formula	symmetry	system	functional	remark	result
V3WO8	P2/m	-	r2SCAN+rVV10	doubtful: it includes the strain energy of another functional's geometry	ΔH_f -2.62 eV/atom
Nb2V9	C2/m	-	DFT (r2SCAN)	-	unit-cell parameter a 14.35 Å; unit-cell edge length b 4.273 Å; c-axis length 5.089 Å; ρ 6.856 g/cm^3; mean NN distance 2.588 Å; β (conventional cell) 90.23 °
GaZnCo2Pt2Hf2	P-4m2	at 1.5 GPa	DFT (r2SCAN)	-	calculated band gap 0.00 eV
PdCu2Al	P4/mmm	-	DFT (LDA)	-	ΔH_f -0.42 eV/atom
Sn2MgPbTe4	Cmmm	-	DFT (PBEsol)	-	lowest q = 0 optical phonon frequency ν_opt (minus sign if imaginary) 30.68 cm^-1
Sn2ZnRh4Fe	P4/mmm	-	DFT (PBEsol)	not the ground state	elastic modulus C44 92.31 GPa; polycrystalline Poisson's ratio ν (Hill average) 0.345; longitudinal sound velocity v_l (polycrystalline) 5.170 km s⁻¹; polycrystalline transverse sound velocity 2.518 km s⁻¹; Debye temperature derived from elastic moduli 343.6 K
Pt7VGe2	I4/mmm	-	MS-B86bl	-	total magnetic moment per atom 0.13 Bohr magnetons per atom
GaAlAg2S2Te2	C2	-	DFT (PBEsol)	-	V/N 24.9 Å³/atom
Bi3La4Te	P2/c	under biaxial strain of -1% in the (100) plane	DFT (r2SCAN)	-	V/N 35.9 Å³/atom
C10H14N4NiO10	P-1	-	r2SCAN+rVV10	-	total magnetic moment per atom 0.05 Bohr magnetons per atom
MoSrF6	R-3	-	DFT (PBEsol)	-	total magnetic moment per atom 0.25 Bohr magnetons per atom
Cs2S5	C2/m	-	PET-OMAD-S (machine-learned potential)	-	ΔH_f -0.63 eV/atom
Al4AuNi2	R-3m	-	r2SCAN+rVV10	-	calculated band gap 0.00 eV
LiHg2AlSe4	I-4	-	hybrid DFT (HSE06)	-	ρ 6.005 g/cm^3; mean NN distance 2.486 Å; unit-cell parameter a 5.901 Å; c-axis length 11.93 Å; average of the 4 shortest interatomic distances from the Hg site 2.675 Å
Sc2Rh4PbAl	P4/mmm	-	PBEsol+SOC	-	calculated band gap 0.00 eV
Sn2Ir2SeS	Pc	under biaxial strain of -1.2% in the (010) plane	hybrid DFT (HSE06)	-	calculated smallest valence-to-conduction band gap at the same k-point 1.463 eV; E_strained − E_unstrained 5.361 meV atom⁻¹; mean in-plane normal stress in the tension-positive convention -3.760 GPa